First-principles data

Crystal & Symmetry & System & Functional & Result & lab value \\
\hline
MoCrB8 & C2/m & -0.8% uniaxial strain along [010] & GGA-PBEsol & lattice constant a 7.436 Å; lattice constant b 2.866 Å; lattice constant c 7.410 Å; density 4.983 g/cm³; mean distance to the nearest neighbour 1.825 Å; shortest distance from B to its first shell of neighbours 1.738 Å & - \\
CuAu-ordered InGaSb2 & P-4m2 & - & GGA-PBEsol & lattice constant a 4.459 Å; lattice constant c 6.346 Å; density 5.635 g/cm³; mean distance to the nearest neighbour 2.706 Å & - \\
rock salt vanadium monocarbide & - & - & GGA-PBE & lattice constant a 4.158 Å; density 5.817 g/cm³; mean distance to the nearest neighbour 2.079 Å & a = 4.13 Å (fcc), density 5.77 g/cm³ (specific gravity) \\
AlScLa2O6 & R-3, rhombohedral & - & GGA-PBEsol & lattice constant a 5.556 Å; lattice constant c 13.36 Å; density 6.218 g/cm³; mean distance to the nearest neighbour 2.024 Å; shortest distance from O to its first shell of neighbours 1.911 Å; longest distance from O to its first shell of neighbours 2.068 Å & - \\